Simulation summary

| Crystal | Symmetry | Case | Functional | Calculated band gap [eV] |
|---|---|---|---|---|
| Sn2Pb2GeSTe4 | Imm2 | - | optB86b-vdW | 0.56 |
| C3ClN | P21/m | P = 3 GPa | DD-r²SCANH | 5.66 |
| Au2NbZn | Fm-3m | using the NbRh2Zn cell parameters | HSE | 0.00 |
| B2 rhodium aluminide | - | +2% (110) biaxial strain, out-of-plane dimension fixed | HSE | 0.00 |
| Ga3N8Sc5 | P2/m | - | HSE | 2.17 |
| AgCuZn4 | C2/m | -3% biaxial strain in the (100) plane | GGA-PBEsol | 0.00 |
| Hf3Nb3Ir2 | Pmm2 | - | HISS | 0.00 |
| Al2S2Se3 | Cm | - | LDA | 1.70 |
| CuMgSb | P63/mmc | - | r²SCAN | 0.00 |
| Hg7Se5Te2 | R3m | using the Cd7Se5Te2 cell parameters | HSE | 0.00 |
| Pt6SiSr2 | C2/m | uniaxial strain ∥ [100]: +3% | SCAN+rVV10 | 0.00 |
| CdZn5Se2Te4 | P3m1 | - | evGW0@r²SCAN | 1.51 |
| Al4Ni3Ru2W | P4mm | - | MVS | 0.00 |
| Hg5MgS2Te4 | P3m1 | biaxial ε_∥ = +1.2%, (0001) plane | HSE | 0.00 |
| C4H10N4Se2 | P-1 | P = 4 GPa | HSE06+D3 | 3.83 |
| FeCuC5N6O | I4mm | +1.6% biaxial strain in the (110) plane, other dimensions held | HSE | 3.90 |